| Formula | Symmetry | Theory | Remark | Mixing enthalpy with respect to P-3m1 BaCa2P2 and P-3m1 SrCa2P2 [meV per atom] |
|---|---|---|---|---|
| ordered Ba0.5Sr0.5Ca2P2 | C2/m, no. 12 | HSE | doubtful: it includes the strain energy of another functional's geometry | 5.595 |